Simulation summary

optB88-vdW//rev-vdW-DF2 run on surface reaction SiH₂Cl₂(ad) → SiH₂Cl(ad) + Cl(ad) on the Si termination of C54-TiSi₂(111) in the presence of 8.8 preadsorbed Br atoms per nm², 1.36 nm² cell (remark: the same calculation in rev-vdW-DF2 missed its lab check on clean surfaces' barriers; the layer has a lower arrangement that the search missed; the surface itself rearranges; counts from the reactant's rearranged layer; the top may be too high, as its layer is in a higher form than the reactant's; the search may have missed a lower arrangement of the layer; may include a further rebuilding of the surface; the layer is metastable; only an estimate, as no saddle converged) finished: TS energy vs. gas-phase reactant = 2.57 eV
rev-vdW-DF2 run on bond-breaking step NH₃* → NH₂* + hydrogen adatom on molybdenum (110) with a preadsorbed (CH₃)₃CN density of 2.9 nm⁻², 1.75 nm² cell (remark: this method missed its lab check on clean surfaces' barriers; any barrier to entering the layer is left out) finished: TS energy vs. gas-phase reactant = -0.16 eV
RPBE//rev-vdW-DF2 run on reaction Ru(acac)3* → Ru(CH3C(O)CHC(CH2)O)(acac)2* + H* on Ru(0001) precovered with 3.8 NH per nm², 1.59 nm² cell, acac: acetylacetonate (remark: any barrier to entering the layer is left out) finished: TS energy vs. gas-phase reactant = 2.37 eV
r2SCAN+rVV10//rev-vdW-DF2 run on O₂(a) → 2 O(a) over Rh(111) predosed with O to 11.9 atoms/nm², 1.01 nm² cell (remark: the same calculation in rev-vdW-DF2 missed its lab check on clean surfaces' barriers; any barrier to entering the layer is left out; the slab's lower magnetic state isn't used) finished: TS energy vs. gas-phase reactant = 0.04 eV